First-principles data

Q: What does ωB97X-D3(BJ) give for the reactant complex of the gas-phase abstraction Cu(dmap)2 + CH3 → Cu(CH3N(CH3)CH2C(CH3)O)(dmap) + CH4 (singlet; dmap: 1-dimethylamino-2-propoxide)?
A: The C-H bond length (bond that breaks during the reaction) is 1.11 angstrom, the Mayer bond order for the carbon–hydrogen bond that undergoes cleavage in the reaction is 0.89, the r(C–H) for the bond made in the reaction is 2.93 angstrom and the C–H Mayer BO (bond made in the reaction) is 0.00.

Task: estimate the r2SCAN meta-GGA result for the 11 O atoms (those within 4 Å of the defect) at interstitial H (charge -1; as H on metal; nearest metals Zn at 1.7 Å, Zn at 1.7 Å, Ga at 2.5 Å, Ga at 3.1 Å and Ga at 3.3 Å) in amorphous GaZnO_x (Ga/Zn = 2/1) (remark: not checked against measurements; a learned potential made the glass; usually not the lowest form at this charge; includes a lasting rearrangement of the glass; without the cell's charged background, about 0.2 eV higher per unit of positive charge).
Answer: initial-state ⟨E<sub>B</sub>(defect) − E<sub>B</sub>(no defect)⟩ for the O 1s level of the same atoms -0.05 eV

Task: estimate the HSE06 on r2SCAN+rVV10 geometries result for Ca-doped rock-salt BaO (2 Ca replacing Ba in 16 formula units) (one quasi-random cell, stress-free) (remark: not checked against measurements).
Answer: total energy minus that of 0.875 rock-salt BaO + 0.125 rock-salt CaO 83.7 meV per formula unit

Q: What does rev-vdW-DF2 give for a 5-layer stack of BN in Ab Bc Ca Bc Cb stacking (sites lettered from the bottom, anions in capitals) (remark: not checked against measurements; this method probably binds layers somewhat too strongly)?
A: The interlayer binding energy per van der Waals gap is 21.28 meV/Å^2.

Task: estimate the r2SCAN on HSE06 geometries result for substitutional tungsten in diamond-cubic Ge (at the measured lattice, charge -1, spin 1/2, about D2d symmetry, nucleus: W with 4 Ge at 2.44 to 2.45 Å, part of the defect and with the most spin) (remark: transition-metal guests' couplings missed their lab check; the orbital term is left out, and may be large; the isotropic part lacks core polarization; in a test radical the isotropic part was over 25% off the all-electron value).
Answer: anisotropic ¹⁸³W hyperfine coupling constant b (A∥ = a + 2b) 12.0 MHz

Task: estimate the r2SCAN on HSE06 geometries result for W on Hf's site in HfZrO4 (space group Pc) (polar orthorhombic phase, Hf and Zr in alternate (001) planes, charge -1, spin 3/2, about C1 symmetry, nucleus: O with 1 Zr at 2.11 Å, 1 Hf at 2.12 Å and 1 W at 2.13 Å, 2.13 Å from the atom with the most spin) (remark: in a test radical the isotropic part was over 25% off the all-electron value).
Answer: ¹⁷O Fermi contact term -2.06 MHz and ¹⁷O dipolar hyperfine coupling T (A∥ = a<sub>iso</sub> + 2T) 1.29 MHz

Q: What does r2SCAN+rVV10 give for the etch step (*O)SiF3 + CF3(g) → *O• + SiF3(CF3)(g) (CF3• breaking the last Si-O back bond, from the Si side; once the site has reacted with 2 HF) on low-cristobalite SiO<sub>2</sub>(101) surface with 4.9 F per 100 Å² (1.63 nm² cell)?
A: The top of the slab's occupied states relative to vacuum at the end of the step, with any evolved gas removed is -9.05 eV, the lowest unoccupied eigenvalue of the reacted slab, referenced to the vacuum level, with no gas-phase products present is -7.38 eV and the change in supercell dipole along the outward surface normal, from the pre-reaction surface to the post-reaction surface free of gaseous products is -0.02 e Å.

Task: estimate the HSE06 ΔSCF on r2SCAN geometries result for an In atom (with a share of the trapped electrons; neighbours O at 2.11, 2.16, 2.36, 2.38 and 2.50 Å; nearest metal In at 2.90 Å; 2.1 Å from the defect) at an O vacancy (charge 0; the missing O was bonded to 3 In; nearest metals In at 1.7 Å, In at 2.1 Å, In at 2.5 Å, In at 3.1 Å and In at 3.1 Å) in amorphous In-Ga-Zn oxide (In:Ga:Zn = 4:1:1) (remark: not checked against measurements; a learned potential made the glass; it may ionize in a larger cell).
Answer: XPS chemical shift ΔE<sub>b</sub> of the In 3d level relative to its mean in the defect-free film -0.32 eV